{"formula": "monoclinic Pb3SnSeSTe2", "sg": "Cm", "xc": "DFT (PBEsol)", "energy relative to the Pm order with 40% unlike pairs [meV/atom]": -1.971}